DFT results

| Formula | Symmetry | Case | Theory | Remark | Result |
|---|---|---|---|---|---|
| tetragonal (P42/nmc) HfO2 with Gd on 6.25% of the cation sites and compensating vacancies on 1.56% of the O sites | - | clamped to the polar phase's (111) plane at +3% biaxial strain, in its own lowest orientation, one quasi-random Hf30Gd2O63 cell | DFT-PBEsol | the same calculation in r2SCAN+rVV10 missed its lab check; the tetragonal cell is distorted, and is tetragonal only on average | mean static permittivity (at fixed strain) 28.4; static permittivity normal to the film (at fixed strain, with its fourfold axis at about 55° to the film's normal) 24.1; lowest principal static permittivity (at fixed strain) 20.5; middle principal static permittivity (at fixed strain) 29.2; highest principal static permittivity (at fixed strain) 35.5 |
| SiCl2 adsorbed on CoSi2(110) exposing both Co and Si atoms | - | - | detailed balance with unit sticking on rev-vdW-DF2 | this method missed its lab check on binding energies | log10 of the desorption rate constant in s⁻¹ (200 °C) -5.4; log10 of the desorption rate constant in s⁻¹ (300 °C) -1.6; log10 of the desorption rate constant in s⁻¹ (400 °C) 1.0 |
| amorphous HfO2 with 6.7 OH per nm² | - | reaction O-H* + HfCl4 → O-HfCl3* + HCl at a full inhibitor layer of HCOOH (bound by HCOOH + OH* → CHO2* + H2O; 6.7 per nm²), less one molecule per cell,, 1.19 nm² cell | r2SCAN+rVV10 | not checked against measurements; from a constrained structure, not a true saddle; one patch of a glass that a learned potential made | transition-state energy (relative to the separated reactants) 0.91 eV; activation barrier (from the adsorbed state) 2.24 eV; shift of the transition-state energy by the inhibitor (inhibited less uninhibited surface, each at its best site) 2.55 eV |
| orthorhombic PtSi (platinum silicide) | Pnma | randomly distributed substitutional Pt on Si sites, 12.0 per 100 lattice sites, or 24% of the Si sites | DFT-PBEsol | the perfect host distorts too; the lattice partly rebuilt itself on relaxing; a cell changed shape, which a film might not allow | density 14.4 g/cm³; volume change from the perfect crystal with as many sites (uncertain by 0.5 points or more) 1.7 % |
| TaOCl2(OH)3²⁻ (aq) | - | distorted octahedral, singlet | ωB97M-V/SMD//B3LYP-D4 with no outer waters | - | HOMO energy -9.427 eV; LUMO energy (may be a diffuse state) 0.804 eV; continuum solvation energy -790.0 kJ/mol; dipole moment (about the center of mass) 3.12 D |
| α-quartz SiO2(10-10) with 7.6 vicinal silanols per nm² | - | band of the O-H stretch of weakly hydrogen-bonded OH bonded to Si (5 modes per cell), 1.3 nm² cell | rev-vdW-DF2 | not checked against measurements | infrared intensity (per cell, field normal to the surface) 39 km/mol |
| wurtzite AlN co-doped with Mg (16.7% of cation sites) and Si (16.7% of cation sites) | - | (0001) film at -1% biaxial strain, one quasi-random Al32Mg8Si8N48 cell | r2SCAN+rVV10 | - | volume per cation site 20.66 Å³; c/a ratio 1.625; mean internal parameter u 0.3791; mean in-plane stress (positive if tensile) -4.6 GPa |
| monoclinic zirconium dioxide | P2_1/c | Se on the O site, in its lowest form at each charge | DFT-r2SCAN | not checked against measurements | relaxation volume (charge -1, Fermi level at the valence band top) 7.6 Å³; relaxation volume (charge -1, Fermi level at the conduction band bottom) 7.5 Å³ |